At the HSE06 hybrid DFT level, vanadium incorporated on the carbon sublattice in beta-silicon carbide (remark: this method missed its lab check on levels) shows an emission bandwidth at 300 K for hole capture by a center of charge +1 of 0.43 eV.
According to r2SCAN+rVV10, one triplet O2 molecule in methylated silica glass (SiCOH) with equal numbers of methyl groups and Si atoms (simulation cell Si₂₂C₂₂O₃₃H₆₆) (at the transition state in the bottleneck of one simulation cell, centered 1.83 Å from the nearest atom of the unperturbed glass, shortest contact O···H 2.51 Å) (remark: the glass is a bond-switching model; the search can miss sites where the gas takes an electron or reacts; the top is approximate, as no saddle converged) has a guest harm. vib. freq. (highest, glass fixed) of 1630 cm^-1, a guest harm. vib. freq. (2nd highest, glass fixed) of 140 cm^-1, a 3rd highest harmonic frequency of the guest (host atoms fixed) of 110 cm^-1, a 4th highest harmonic frequency of the guest (host atoms fixed) of 80 cm^-1 and a 5th highest harmonic frequency of the guest (host atoms fixed) of 70 cm^-1.
At the ωB97M-V//ωB97X-D3(BJ) level, the gas-phase dissociative electron attachment e⁻ + YCp2 → YCp + Cp⁻ (remark: not checked against measurements; a ground state's spin is unsure) shows a thermochemical threshold at 0 K of 2.32 eV.
According to LAK on r2SCAN geometries, a Zn atom (neighbours O at 1.88, 1.90, 2.03 and 2.07 Å; nearest metal Zn at 2.86 Å; 2.54 Å from the defect) at an O vacancy (charge +1; the missing O was bonded to 2 Ga and 2 Zn; nearest metals Ga at 1.8 Å, Zn at 2.1 Å, Ga at 2.4 Å, Zn at 2.5 Å and Ga at 3.4 Å) in amorphous Ga-Zn oxide (Ga:Zn = 2:1) (remark: a learned potential made the glass; this form is never the stable one in HSE06) has a s-projected atomic spin population (PAW sphere) of -0.003 electrons, a n_p↑ − n_p↓ within the atomic PAW sphere of -0.002 electrons and an atomic d spin population ρ_d within the PAW radius of 0.006 electrons.
At the HSE06 ΔSCF on r2SCAN geometries level, F on O's site next to interstitial H in Si2N2O (Cmc21) (charge -2, atom: F with 1 Si at 1.75 Å, part of the defect) (remark: such values missed their lab check, which had only other elements) shows a F 1s core-level binding energy shift relative to substitutional F on the O site in charge state +1 of -6.78 eV.
At the CCSD(T)//ωB97X-D3(BJ) level, the gas-phase dissociative electron attachment e⁻ + BEt2Cl → BEtCl + C2H5⁻ (remark: not checked against measurements) shows a thermochemical threshold at 0 K of 4.55 eV.
According to ωB97M-V//ωB97X-D3(BJ), the gas-phase dissociation MgH(iPr) → Mg(iPr) + H (remark: not checked against measurements) has a BDE(0 K) of 2.96 eV.
At the r2SCAN ΔSCF level, a complex of the hydrogen interstitial and a substitutional silicon dopant in diamond (carbon) (charge -1, atom: Si with 1 H at 1.39 Å and 4 C at 1.74 to 1.78 Å, part of the defect) (remark: such values missed their lab check; the frozen core may make Si's shifts 10 to 20% too large) shows a Si 2p core-level binding energy shift relative to substitutional Si on the C site in charge state 0 of -2.19 eV, an initial-state component of the Si 2p XPS chemical shift, referenced to silicon substituting for carbon in the 0 charge state of -1.96 eV and a core-hole screening contribution to the Si 2p binding-energy shift with respect to substitutional Si_C with charge 0 of -0.23 eV.
According to transition-state theory with Eckart tunneling on PBE0-D3(BJ)//ωB97X-D3(BJ), the gas-phase oxygen transfer Rh(acac) + N2O → RhO(acac) + N2 (acac: acetylacetonate) (remark: the same calculation in ωB97M-V missed its lab check on rates; a ground state's spin is unsure) has a log10(k_∞/cm³ molecule⁻¹ s⁻¹) at 100 °C of -18.0, a log10(k_∞/cm³ molecule⁻¹ s⁻¹) at 200 °C of -17.1, a log10(k_∞/cm³ molecule⁻¹ s⁻¹) at 300 °C of -16.6 and a log10(k_∞/cm³ molecule⁻¹ s⁻¹) at 400 °C of -16.1.
At the r2SCAN+rVV10//rev-vdW-DF2 level, an adlayer of SiH3 on Pt(111) (1.29 nm² cell) shows a mean reaction energy per adsorbate for forming the adlayer from SiH₄(g) and H₂(g), at 0.8 nm⁻² of -1.43 eV, a mean reaction energy per adsorbate for forming the adlayer from SiH₄(g) and H₂(g), at 1.6 nm⁻² of -1.44 eV, a mean reaction energy per adsorbate for forming the adlayer from SiH₄(g) and H₂(g), at 2.3 nm⁻² of -1.44 eV and a mean reaction energy per adsorbate for forming the adlayer from SiH₄(g) and H₂(g), at 3.1 nm⁻² of -1.44 eV.
According to r2SCAN meta-GGA, a Ga atom (with a share of the trapped electrons; neighbours O at 1.92, 2.01 and 2.09 Å; nearest metal Zn at 2.44 Å; 1.55 Å from the defect) at an O vacancy (charge 0; the missing O was bonded to 2 Ga and 1 Zn; nearest metals Zn at 1.5 Å, Ga at 1.5 Å, Ga at 2.6 Å, In at 3.3 Å and In at 3.8 Å) in a-InGaZnO₄ (low density, 5.24 g/cc) (remark: not checked against measurements; a learned potential made the glass; includes a lasting rearrangement of the glass; with the core hole its sign may differ) has a Ga 1s binding energy shift without final-state effects, relative to the Ga average in the defect-free film of 0.12 eV and an initial-state contribution to the Ga 1s binding energy shift, referenced to the same atom with no defect present of -0.34 eV.
According to ωB97X-V, the gas-phase reaction Ru(dmbd)(CO)2 + C6H5OH → RuH(OC6H5)(dmbd)(CO)2 (second reactant: a molecular model of a phenolic hydroxyl; surface modeled: an oxidised carbon mask, or a resist; dmbd: 2,3-dimethylbutadiene) has a q_Hirshfeld(Ru) in the product of 0.34 e.
According to RPBE-D3//r2SCAN+rVV10, H₂O₂/H/Si₀.₅Ge₀.₅(100)-(2×1) with 1 ML H, i.e. one H per surface dimer atom (coverage 0.82 per nm², reacted: split into 2 × OH (on Si), 1 O-O bond opened) (remark: not checked against measurements; one random arrangement of the alloy; other products may be lower) has an energy of reactive adsorption from the gas phase, negative for exothermic adsorption of -4.77 eV.
According to r2SCAN+rVV10, a free-standing (100) film of 8 cation layers cut from anatase (I41/amd) TiO2 (2×1 cell, with 4 HCl taken up on each face per 72 Å² cell) (remark: not checked against measurements; sensitive to the arrangement of H; the k-mesh can miss a band edge) has a two-surface average ionization energy (IE) of 7.89 eV, an electron affinity E_vac − E_C (avg. of both sides) of 5.67 eV and a calculated E_gap (counting any surface states) of 2.22 eV.
According to r2SCAN-D4//ωB97X-D3(BJ), the gas-phase dissociation HfCp2Br2 → HfCp2Br + Br (remark: not checked against measurements) has a BDE(0 K) of 3.93 eV.
At the transition-state theory on HSE06-D3(BJ)//r2SCAN+rVV10 level, the reaction OH* + AcOH → OAc* + H2O (AcOH = acetic acid) on amorphous WO3 with 4.1 OH per nm² (a model of tungsten's native oxide) (1.46 nm² cell, gas at 10 Pa) (remark: r2SCAN+rVV10 missed its lab check on sticking probabilities; from a constrained structure, not a true saddle; one patch of a glass that a learned potential made; with estimated vibrations) shows a log10 of net reaction events per site per second at 150 °C, disregarding competing reactions of -1.5, a log10 of net reaction events per site per second at 250 °C, disregarding competing reactions of -1.1, a log10 of net reaction events per site per second at 350 °C, disregarding competing reactions of -0.8 and a log10 of net reaction events per site per second at 450 °C, disregarding competing reactions of -0.6.
At the transition-state theory on optB88-vdW//r2SCAN+rVV10 level, the reaction O-H* + Hf(NEtMe)4 → O-Hf(NEtMe)3* + HNEtMe (Hf(NEtMe)4 = tetrakis(ethylmethylamido)hafnium) at a full inhibitor layer of bis(dimethylamino)dimethylsilane (bound by SiMe2(NMe2)2 + H* → SiC4H12N* + C2H7N; 1.7 per nm²), less one molecule per cell, on OH-terminated amorphous HfO₂ (6.7 OH nm⁻²) (1.19 nm² supercell, gas pressure 10 Pa) (remark: not checked against measurements; crowded by its periodic images; one patch of a glass that a learned potential made; other bonds change too; with estimated vibrations) shows an Arrhenius activation energy at 250 °C, relative to the adsorbed state of 0.08 eV and a log10 of the forward rate constant from the adsorbed state (s⁻¹) at 250 °C of 8.6.
According to r2SCAN meta-GGA, a suspended (111)-oriented film, 1.78 nm in thickness, of cubic iridium (Ir) (Fm-3m, no. 225) (8-atomic-layer slab, ordered O adsorption on the top side at a coverage of 7.8 × 10¹⁴ atoms/cm²) has an adsorption height of O relative to the highest film atom of 1.23 Å and a shortest O–Ir adsorbate–substrate distance of 2.02 Å.
According to BEEF-vdW on rescaled rev-vdW-DF2 geometries, a single P-for-Ir substitution 4.4 Å under the mixed Al–Ir termination of IrAl(110) (remark: the same calculation in rev-vdW-DF2 missed its lab check on pure metals) has a substitution energy of P for Ir (P referenced to gas-phase PH₃ minus 3/2 H₂, Ir to solid Ir) of 3.13 eV.
According to rev-vdW-DF2//r2SCAN+rVV10, the reaction N-H* + SiMe(NMe2)3 → N-SiMe(NMe2)2* + HNMe2 (first ligand exchange) on β-Si3N4(0001) with 6.0 NH2 and 6.0 NH per nm² (1.50 nm² cell) (remark: r2SCAN+rVV10 missed its lab check on barriers) has an activation barrier relative to the adsorbed state of 2.04 eV, a transition-state energy relative to the separated reactants of 1.49 eV, a reverse reaction barrier relative to the adsorbed product state of 2.09 eV and an overall energy barrier including desorption (largest rise from any state to a later one) of 2.04 eV.
According to harmonic transition-state theory on rev-vdW-DF2, the reaction Rh(C2H4)2(acac)* + O* → Rh(CH3C(O)CHC(CH2)O)(C2H4)2* + OH* on Rh(111) (acac: acetylacetonate) (remark: this method missed its lab check on barriers) has a log10(k_f/s⁻¹) at 200 °C, per site at unit coverages of 2.9, a log10(k_f/s⁻¹) at 300 °C, per site at unit coverages of 4.7, a log10(k_f/s⁻¹) at 400 °C, per site at unit coverages of 5.9 and a log10 k_b (s⁻¹ per site, unit coverages) at 300 °C of 2.7.
At the PBEsol + Boltzmann transport with a constant mean free path level, LaCoSi3 (I4mm) (r2SCAN structure) (remark: the same calculation in r2SCAN missed its lab check) shows an ordinary low-field Hall coefficient R_H for B ∥ a at 295 K (negative for electrons) of 0.357 ×10⁻¹⁰ m³/C, an ordinary part of the weak-field Hall coefficient at 295 K for H//c (R_H < 0 if electron-like) of 1.35 ×10⁻¹⁰ m³/C and a low-field ordinary Hall constant at 295 K, averaged over field directions (positive if hole-like) of 0.689 ×10⁻¹⁰ m³/C.
According to HSE06 on r2SCAN+rVV10 geometries, monoclinic P21/c Hf₀.₅Zr₀.₅O₂ co-doped with La (3.12%) and Ta (3.12%) on the cation sublattice (fully relaxed Hf₁₅Zr₁₅LaTaO₆₄ supercell, one special quasi-random structure) (remark: not checked against measurements) has a highest occupied state relative to that of the ferroelectric Pca2_1 phase (anion alignment) of -0.01 eV and a ΔE_C relative to the polar Pca21 phase (aligned at the anions) of -0.10 eV.
At the r2SCAN meta-GGA level, Se on O's site in monoclinic ZrO2 (P21/c) (in its lowest form at each charge) (remark: the supercell may bias an open shell's anisotropy; not checked against measurements) shows a lowest of the three principal elastic dipole components, charge -1, Fermi level pinned to the VBM (positive = lattice dilation) of 1.3 eV, an elastic dipole tensor, middle principal component, q = -1, E_F at VBM, positive if the defect expands the lattice of 12.7 eV and a highest elastic dipole principal value for the defect with charge -1, Fermi level at the top of the valence band (expansion positive) of 27.2 eV.
According to r2SCAN+rVV10, the removal of one surface atom as RuO4(g) on bare Ru(0001) following oxygen adsorption, 23.8 × 10¹⁴ cm⁻² O added (0.76 nm² surface cell) (remark: not checked against measurements; a rebuilt layer, which a real surface needn't reach; an upper bound; r2SCAN+rVV10's magnetism here may be an artefact) has a lowest removal energy found among the sites, with any ligands supplied by the surface of 2.66 eV.
According to LC-ωPBE, a C dangling bond (backed by three C) near the interface of SiO2 on diamond(111) (0.7 Å into the diamond from interface 1, total charge 0, reaction: C• + H2 → C-H + H) (remark: one path at one site in one model; not checked against measurements) has an E_a,fwd of 0.67 eV, an E_TS − E_FS of 0.74 eV and a reaction energy, ΔE of -0.07 eV.
According to transition-state theory on r2SCAN-D4//PBE0-D3(BJ), the gas-phase reaction AsH2Et → AsH3 + C2H4 (remark: not checked against measurements) has a base-10 logarithm of the high-pressure limiting rate constant (in s⁻¹) at 200 °C of -13.4, a base-10 logarithm of the high-pressure limiting rate constant (in s⁻¹) at 300 °C of -8.7 and a base-10 logarithm of the high-pressure limiting rate constant (in s⁻¹) at 400 °C of -5.3.
At the ωB97M-V//ωB97X-D3(BJ) level, the gas-phase dissociation MoH2F⁺ (rearranged) → MoH2⁺ (rearranged) + F (remark: not checked against measurements) shows a 0 K dissociation energy of 4.10 eV.
At the RPBE ΔSCF on r2SCAN+rVV10 geometries level, a C atom (bonded to 2 C and O, and to Ti of the surface) of intact adsorbed hexafluoroacetylacetone (enol) on pristine TiN (100) facet (coverage 0.86 × 10¹⁴ cm⁻²) (remark: not checked against measurements; at best metastable, as a reacted form is lower) shows a core-level C 1s binding-energy shift (relative to C bonded to O and 2 C in gaseous Hhfac, 1.31, 1.36 and 1.52 Å from its heavy neighbours, after adding the adsorbate-free surface's work function) of -5.51 eV.
According to PBEsol on HSE06 geometries, a complex of nitrogen incorporated on the oxygen sublattice and nitrogen incorporated on the oxygen sublattice in cubic indium oxide (charge +3, spin 1/2, about C1 symmetry, nucleus: N with 1 N at 1.18 Å and 2 In at 2.34 to 2.45 Å, part of the defect, 1.18 Å from the atom with the most spin) has a ¹⁴N isotropic hyperfine coupling constant of 2.63 MHz, a nitrogen-14 anisotropic hyperfine parameter (A∥ − a)/2 of 20.2 MHz, a quadrupolar coupling constant C_Q for nitrogen-14 of 4.53 MHz and an atomic spin population (Voronoi partitioning) of 0.379 electrons.
At the HSE06 on r2SCAN geometries level, a Zn atom (neighbours O at 1.91, 2.02 and 2.03 Å; H at 1.67 Å; nearest metal Zn at 2.86 Å; 1.67 Å from the defect) at an O vacancy holding two H (charge 0; as two H on metals; the missing O was bonded to 1 Ga and 2 Zn; nearest metals Zn at 1.8 Å, Zn at 1.9 Å, Ga at 2.4 Å, Zn at 3.3 Å and Ga at 3.3 Å) in non-crystalline In–Ga–Zn oxide with [In]:[Ga]:[Zn] = 1:1:4 (remark: such values missed their lab check; a learned potential made the glass) shows a ⁶⁷Zn quadrupolar coupling constant C_Q of 17.5 MHz and a η (EFG) of 0.05.
At the r2SCAN meta-GGA level, cobalt incorporated on the indium sublattice in indium nitride (InN) shows a Bader charge of the Co atom in charge state +2 of 1.31 e and a Bader charge of the Co atom in charge state +1 of 1.45 e.